Simulation summary

Within r²SCAN+rVV10, Ba6N3Br2Cl (space group C2/m) is found to have an energy offset between the first and second valence bands of 0.00 eV.

Ba2Sr3InAl5 (space group P-6m2) was studied in DFT (r2SCAN), where its electron occupation of the 5p subshell per barium atom equals 6.0, its occupied Ba 5p band centre relative to EF equals -14.17 eV, its electron occupation of the 5s subshell per indium atom equals 1.6, its occupied In 5s band centre relative to EF equals -4.82 eV, its electron occupation of the 5p subshell per indium atom equals 3.4 and its occupied In 5p band centre relative to EF equals -0.59 eV.

Within DFT (r2SCAN), Hf3ZrC2S2 (space group P3m1) is found to have a formation energy from the elements of -1.51 eV atom⁻¹.

Within r²SCAN+rVV10, SbAsP2 (space group R3m) is found to have a theoretical band-gap energy of 0.00 eV.

Within hybrid DFT (HSE06), Zr2At3Cl3 (space group Amm2) is found to have a theoretical smallest direct band-gap energy Eg,dir of 0.79 eV, a theoretical electronic band gap Eg with SOC included of 0.70 eV and a theoretical lowest direct energy gap with spin–orbit effects of 0.76 eV.

Within r²SCAN+U, Rb2UI4Br2 (space group C2/m) is found to have a formation energy from the elements of -1.55 eV atom⁻¹.

Within r²SCAN+U+rVV10, PbCoBr4 (space group Cmcm) is found to have a centre of gravity of the occupied Br 4p states with respect to the top of the valence band of -1.92 eV.

Within DFT (r2SCAN), AgIrF7 (space group Pnma) is found to have an average net Bader charge per Ag atom of 1.27 e, an average net Bader charge per Ir atom of 2.56 e and an average net Bader charge per F atom of -0.55 e.